Computed values

compound & space group & case & theory & remark & result & expt. \\
\hline
monoclinic MgZn$_{3}$O$_{4}$ & Cm & +2.4% isotropic strain within the (100) plane & PW91 & doubtful: it includes the strain energy of another functional's geometry & strain energy 1.852 meV per atom & - \\
cubic Mo$_{6}$CoIr & Pm$\bar{3}$ & - & RPBE & - & calculated E$_{g}$ 0.00 eV & - \\
monoclinic W$_{3}$MnCo$_{4}$P$_{4}$ & Pm & -0.8% isotropic strain within the (010) plane & MACE-MPA-0 (machine-learned potential) & - & strain energy 1.639 meV per atom; mean in-plane normal stress in the tension-positive convention -2.881 GPa & - \\
monoclinic Ge$_{3}$Cl$_{8}$ & P2$_{1}$/c & +1.6% [010] uniaxial strain & rev-vdW-DF2 & - & lattice parameter a 6.892 Å; lattice constant b 6.381 Å; lattice constant c 13.16 Å; density 3.083 g cm⁻³; average nearest-neighbor distance 2.373 Å; d$_{min}$(Ge–first shell) 2.284 Å & - \\
orthorhombic Ti$_{2}$NbVSi$_{8}$ & C222 & - & PBEsol & - & atomic volume 13.7 Å3/atom & - \\
tetragonal Cu & I4/mmm & - & PW91 & - & electronic density of states near the Fermi level (within about 0.2 eV) 0.316 states/eV per atom; mean Fermi velocity ⟨v$_{F}$⟩ 10.72 10⁵ m/s & - \\
tetragonal TiZrN$_{2}$ & P4/mmm & under an applied pressure of 8 GPa & PBE & - & lowest ω$_{opt}$(Γ) (< 0 if imaginary) 225.2 1/cm & - \\
monoclinic Hf$_{3}$ZrSe$_{8}$ & C2/m & (100)-plane biaxial strain: +2%, cell clamped out of plane & HSE06 & - & calculated smallest valence-to-conduction band gap at the same k-point 1.370 eV & - \\
rhombohedral MgInAlO$_{4}$ & R3m & - & PBE & - & calculated smallest valence-to-conduction band gap at the same k-point 2.679 eV & - \\
CdZnSSe & P3m1 & -1.6% uniaxial strain along [0001] & r2SCAN & - & strain energy 1.890 meV per atom; uniaxial stress (+ tensile, − compressive) -1.499 GPa & - \\
GeSb$_{2}$Te$_{4}$ & - & atomically thin sheet, uniaxial Δa/a$_{0}$ = +1%, with a the shortest lattice vector & HSE06@PBE & - & calculated E$_{g}$ 1.12 eV & - \\
rhombohedral Cd$_{2}$SnGeO$_{6}$ & R3 & under an applied pressure of 16 GPa & PET-OMAD-S (machine-learned potential) & - & atomic volume 10.5 Å3/atom & - \\
trigonal ZrVN$_{2}$ & P$\bar{3}$m1 & (0001)-plane biaxial strain: -4.5%, cell clamped out of plane & SevenNet-l3i5 (machine-learned potential) & without LO-TO splitting & highest optical phonon frequency at Γ 579 1/cm & - \\
orthorhombic CPb$_{2}$ & Imma & - & PBEsol & - & atomic volume 24.0 Å3/atom & - \\
monoclinic Y$_{6}$ScInN$_{8}$ & P2/m & (001)-plane biaxial strain: +1%, cell clamped out of plane & optB88-vdW & - & average electron effective mass 0.25 m_e & - \\
monoclinic Sn$_{2}$S$_{3}$Se & Cm & - & r2SCAN+rVV10 & doubtful: it includes the strain energy of another functional's geometry & energy relative to the P21/m ordering 1.444 meV per atom & - \\
cubic Pd$_{2}$Si & Fm$\bar{3}$m & +1% isotropic strain within the (001) plane & LDA & - & calculated E$_{g}$ 0.00 eV & unstrained Pd2Si (P-62m): band gap = 0 eV (a metal, no gap) \\
NbW2MoSi8 & P2/m & +1.5% biaxial strain in the (010) plane & LDA & - & longest Mo bond length in the first coordination shell 2.667 Å; lattice strain perpendicular to the (010) planes -1.127 % & - \\
monoclinic TiNbNi$_{2}$Si$_{4}$ & P2/m & - & PBE & - & E$_{form}$ -0.45 eV atom⁻¹ & - \\
tetragonal BaSr$_{2}$Ru$_{3}$O$_{9}$ & P4/mmm & - & PBE & - & total magnetic moment per atom 0.34 μ_B/atom & - \\
monoclinic TiRuO$_{3}$ & Cc & - & PBE & - & atomic volume 10.4 Å3/atom & - \\
orthorhombic MnZrO$_{2}$Br$_{2}$ & Pmm2 & - & r2SCAN+rVV10 & - & total magnetic moment per atom 0.00 μ_B/atom & - \\
tetragonal TaRuCo$_{2}$ & P4/mmm & - & SevenNet-0 (machine-learned potential) & - & elastic stiffness coefficient c$_{44}$ 78.50 GPa; ν (Hill average) 0.376; isotropic aggregate V$_{P}$ 4.948 km/s; polycrystalline shear wave velocity 2.205 km/s; Θ$_{D}$ (elastic) 314.6 K & - \\
tetragonal InGaN$_{2}$ & P$\bar{4}$m2 & - & LDA & - & lattice parameter a 3.308 Å; lattice constant c 4.746 Å; density 6.794 g cm⁻³; average nearest-neighbor distance 1.997 Å & - \\